DFT results

According to DFT-r2SCAN, Al1 Co8 Zr3 (space group R3m, No. 160) has a Zr 4d orbital occupancy per atom of 3.2, a barycentre of the filled part of the Zr 4d band referenced to the Fermi energy of -2.69 eV, a Co 3d orbital occupancy per atom of 7.8, a barycentre of the filled part of the Co 3d band referenced to the Fermi energy of -2.47 eV, an Al 3p orbital occupancy per atom of 2.6 and a barycentre of the filled part of the Al 3p band referenced to the Fermi energy of -3.57 eV.